Simulation summary

Si-Si bond oxidation by H₂SO₅ in water (silicon cluster model SiH₂F-SiH₃), 3 explicit H2O added, c(etchant) = 1 mol/L, etchant parts already associated, alternative path other than the lowest, one-step oxidation
functional: LC-ωPBE-D3(BJ)/SMD//B3LYP-D4
remark: this method missed its lab check
overall free-energy barrier ΔG‡ (25 °C, largest climb from the reactants or any earlier minimum): 111.6 kJ/mol

aqueous SiH(GeH₃)₂-OH + F⁻ reaction (Si–O cleavage, SiGe cluster model), associative pathway, 3 additional explicit waters, etchant concentration 1 mol/L
functional: r2SCAN-D4/SMD//B3LYP-D4
remark: this method missed its lab check; rough, as its top isn't a saddle
overall free-energy barrier ΔG‡ (25 °C, largest climb from the reactants or any earlier minimum): 82.9 kJ/mol
log10 of the pseudo-first-order Eyring rate constant per bond in s⁻¹ at 25 °C and 1 mol/L etchant: -1.7

OH⁻-induced Si–Si cleavage of Si(SiH₃)F₂-SiH₃ in water (cluster model for Si), 1 further explicit water, etchant at 1 M, a competing associative pathway, the lowest found being a different one
functional: ωB97M-V/SMD//B3LYP-D4
remark: this method missed its lab check; rough, as a constrained structure stands in for a saddle; with so few waters the barrier may be far off
overall free-energy barrier ΔG‡ (25 °C, largest climb from the reactants or any earlier minimum): 42.5 kJ/mol

breaking of the Si–N bond in the SiCN model compound Si(CH₃)₃-NHSiH₃ by the HO₂⁻ ion (its O–O bond remaining unbroken) under aqueous conditions, plus 3 explicit H2O, etchant conc. 1 M, proceeding associatively on a path other than the lowest found
functional: ωB97M-V/SMD//B3LYP-D4
remark: this method missed its lab check; ωB97M-V's Si-N barriers are far below those from measured etch rates
overall free-energy barrier ΔG‡ (25 °C, largest climb from the reactants or any earlier minimum): 87.0 kJ/mol

the aqueous cleavage of the Si-Si bond of SiH3-SiH3 (a cluster model of silicon) by F⁻, 6 further explicit waters, etchant at 1 mol/L, associative path
functional: r2SCAN-D4/SMD//B3LYP-D4
remark: this method missed its lab check; rough, as its top isn't a saddle
overall free-energy barrier ΔG‡ (25 °C, largest climb from the reactants or any earlier minimum): 92.8 kJ/mol
log10 of the pseudo-first-order Eyring rate constant per bond in s⁻¹ at 25 °C and 1 mol/L etchant: -3.5

the aqueous cleavage of the Ge-Ge bond of GeH(OH)2-GeH3 (a cluster model of germanium) by water (helped by NH3), 3 further explicit waters, etchant at 1 mol/L, associative path
functional: ωB97M-V/C-PCM//B3LYP-D4
remark: this method missed its lab check; ωB97M-V's barriers for Ge and SiGe are far above those from measured etch rates
overall free-energy barrier ΔG‡ (25 °C, largest climb from the reactants or any earlier minimum): 98.5 kJ/mol
log10 of the pseudo-first-order Eyring rate constant per bond in s⁻¹ at 25 °C and 1 mol/L etchant: -4.5

Ge-O bond breaking by H₃PO₄(aq) in GeO₂ modeled as a Ge(OH)₃-OGe(OH)₃ cluster, 1 further explicit water, etchant at 1 M, a competing associative pathway, the lowest found being a different one
functional: LC-ωPBE-D3(BJ)/SMD//B3LYP-D4
remark: this method missed its lab check
overall free-energy barrier ΔG‡ (25 °C, largest climb from the reactants or any earlier minimum): 42.0 kJ/mol

hydrolytic cleavage of Si-O in Si(OH)₃-OH facilitated by HF, in water, associative pathway, 3 additional explicit waters, etchant concentration 1 mol/L
functional: DLPNO-CCSD(T)/CBS//B3LYP-D4 plus ωB97M-V/SMD solvation
remark: this method missed its lab check
overall free-energy barrier ΔG‡ (25 °C, largest climb from the reactants or any earlier minimum): 88.5 kJ/mol
log10 of the pseudo-first-order Eyring rate constant per bond in s⁻¹ at 25 °C and 1 mol/L etchant: -2.7

wet-etch step in which HF and H₃O⁺ in water jointly break the Ga-O bond of the Ga₂O₃ cluster model GaF₂(H₂O)-OGa(OH)₂(H₂O), pathway with the new ligand coordinating to the metal first, 3 additional explicit waters, preformed etchant complex at 1 mol/L
functional: r2SCAN-D4/SMD//B3LYP-D4
remark: this method missed its lab check; the metal has fewer neighbors than in many solids, so may react far more easily than its film; the metal may hold too few waters; ωB97M-V's barriers on metals are below measured ones; forms with a further bridge, which can be much lower, were left out
overall free-energy barrier ΔG‡ (25 °C, largest climb from the reactants or any earlier minimum): 45.9 kJ/mol
common logarithm of the transition-state theory (TST) rate per bond per second with 1 molar pre-associated etchant at 25 °C: 4.8

the aqueous cleavage of the Ga-O bond of GaCl2(H2O)-OGa(OH)2(H2O) (a cluster model of Ga2O3) by HF with H3O⁺, 3 further explicit waters, etchant at 1 mol/L, its parts already together, a path on which the metal first binds the new group
functional: ωB97M-V/SMD//B3LYP-D4
remark: this method missed its lab check; rough, as its top isn't a saddle; the metal has fewer neighbors than in many solids, so may react far more easily than its film; the metal may hold too few waters; ωB97M-V's barriers on metals are below measured ones; forms with a further bridge, which can be much lower, were left out
overall free-energy barrier ΔG‡ (25 °C, largest climb from the reactants or any earlier minimum): 23.5 kJ/mol
common logarithm of the transition-state theory (TST) rate per bond per second with 1 molar pre-associated etchant at 25 °C: 8.7

the aqueous oxidation of the Si-Ge bond of Si(GeH3)(OH)2-GeH3 (a cluster model of SiGe) by H2SO5, 3 further explicit waters, etchant at 1 mol/L, its parts already together, multistep oxidation
functional: PBE0-D3(BJ)/SMD//B3LYP-D4
remark: this method missed its lab check; ωB97M-V's barriers for Ge and SiGe are far above those from measured etch rates
overall free-energy barrier ΔG‡ (25 °C, largest climb from the reactants or any earlier minimum): 68.2 kJ/mol
common logarithm of the transition-state theory (TST) rate per bond per second with 1 molar pre-associated etchant at 25 °C: 0.8

the aqueous oxidation of the Si-C bond of Si(OH)F2-CH3 (a cluster model of a low-k organosilicate) by H2O2 with F⁻, 3 further explicit waters, etchant at 1 mol/L, its parts already together, multistep oxidation
functional: DLPNO-CCSD(T)/CBS//B3LYP-D4 plus ωB97M-V/SMD solvation
remark: this method missed its lab check
overall free-energy barrier ΔG‡ (25 °C, largest climb from the reactants or any earlier minimum): 120.5 kJ/mol
common logarithm of the transition-state theory (TST) rate per bond per second with 1 molar pre-associated etchant at 25 °C: -8.3

the aqueous oxidation of the Si-Sn bond of Si(OH)3-SnH3 (a cluster model of SiGeSn) by peracetic acid, 3 further explicit waters, etchant at 1 mol/L, an alternative to the lowest path found, one-step oxidation
functional: ωB97M-V/C-PCM//B3LYP-D4
remark: this method missed its lab check
overall free-energy barrier ΔG‡ (25 °C, largest climb from the reactants or any earlier minimum): 91.0 kJ/mol

water attack on a SiF₃-CH₂Si(OH)₃ cluster representing SiC or SiCO with Si–C bond rupture in aqueous medium, associative pathway in pure water, 3 extra explicit H2O
functional: LC-ωPBE-D3(BJ)/SMD//B3LYP-D4
remark: this method missed its lab check
overall free-energy barrier ΔG‡ (25 °C, largest climb from the reactants or any earlier minimum): 154.4 kJ/mol
log10 of the Eyring rate constant per bond (s⁻¹) in pure water at 25 °C: -14.3

Hf-O bond breaking by H₃PO₄(aq) in HfO₂ modeled as a Hf(OH)F₂-OHf(OH)₃ cluster, extra explicit waters: 3, etchant: 1 M, path: new group binds to the metal first
functional: LC-ωPBE-D3(BJ)/SMD//B3LYP-D4
remark: this method missed its lab check; the metal has fewer neighbors than in many solids, so may react far more easily than its film; the metal may hold too few waters; ωB97M-V's barriers on metals are below measured ones; forms with a further bridge, which can be much lower, were left out
largest free energy barrier at 25 °C measured from the reactants or any preceding on- or off-pathway minimum: 53.3 kJ/mol
log10 of the pseudo-first-order Eyring rate constant per bond in s⁻¹ at 25 °C and 1 mol/L etchant: 3.4

the aqueous cleavage of the Si-Si bond of Si(OSiH3)(SiH3)2-SiH3 (a cluster model of silicon under its native oxide) by HF2⁻, 3 further explicit waters, etchant at 1 mol/L, associative path
functional: PBE0-D3(BJ)/SMD//B3LYP-D4
remark: this method missed its lab check
overall free-energy barrier ΔG‡ (25 °C, largest climb from the reactants or any earlier minimum): 87.9 kJ/mol
log10 of the pseudo-first-order Eyring rate constant per bond in s⁻¹ at 25 °C and 1 mol/L etchant: -2.6